* Li4CdN2 (C2/m), -1.2% biaxial strain in the (0001) plane: DFT-PBEsol hole mass (harmonic mean over directions) 1.165 m_e, median energy of the optical transitions 3.552 eV, energy relative to the unstrained cell 1.761 meV/atom, mean in-plane stress, positive in tension -1.791 GPa
* Sr2Pb2SiGe (Imma), on the lattice of Sr2Ca2SiGe: DFT-r2SCAN density of states within about 0.4 eV of the Fermi level 0.552 states/eV per atom
* BiNS2Cl6 (Immm): HSE06+D3 calculated smallest direct gap 1.706 eV
* Li3AuF6 (R3): DFT (LDA) (remark: doubtful: it includes the strain energy of another functional's geometry) energy of formation -2.20 eV per atom
* Nb4O5 (P4_2/nmc): PBEsol+DMFT largest lasting moment of a d shell in the paramagnet 0.107 μB, largest instantaneous moment of a d shell 1.575 μB, mass enhancement of the quasiparticles 1.135
* Ca3Sc3Si2TaO14 (P321): DFT (LDA) (remark: doubtful: it includes the strain energy of another functional's geometry) energy of formation -3.58 eV per atom
* RaMgPH (P3m1): PET-MAD-S 1.6 (machine-learned potential) (remark: without LO-TO splitting) top optical phonon 1045 cm⁻¹
* YHfNO2 (I2_12_12_1): DFT-PBEsol transverse speed of sound in a polycrystal 2.778 km/s, elastic Debye temperature 397.7 K
* Ag5Au2 (C2/m), -1% biaxial strain in the (100) plane: DFT-PBEsol volume 16.6 Å³ per atom
* SnSi7C8 (R3m), +1% biaxial strain in the (0001) plane: DFT-PBEsol hole mass (harmonic mean over directions) 0.616 m_e, energy relative to the unstrained cell 3.539 meV/atom, mean in-plane stress, positive in tension 5.140 GPa
* C8H6N2O2Te4 (P-1), at 1.5 GPa: BEEF-vdW volume 14.2 Å³ per atom
* V3Co2 (P4/mmm): PET-OMat-S (machine-learned potential) elastic constant C44 74.67 GPa, Poisson's ratio (Hill average) 0.359, longitudinal speed of sound in a polycrystal 6.082 km/s, transverse speed of sound in a polycrystal 2.856 km/s, elastic Debye temperature 413.7 K
* ZrTa3CrN5 (R3m): DFT-PBEsol spin polarisation near the Fermi level -11.45 %
* dolomite CaMgC2O6 (R-3): DFT-PBEsol mean electron mass 1.85 electron masses
* C6H4N2Se (P21/c): SOGGA11 (remark: doubtful) hole mass (harmonic mean over directions) 5.371 m_e
* ZrFeCo4 (F-43m), -3.6% biaxial strain in the (001) plane: DFT-PBEsol net moment 1.21 μB per atom